KI2 in C2/m, no. 12 was studied in DFT (PBEsol) (remark: doubtful), where its lattice constant b equals 5.162 Å and its β (conventional cell) equals 110.4 °.
Within SevenNet-l3i5 (machine-learned potential), Ni3AgCu4 in Pmm2 is found to have a compression modulus of 141 GPa.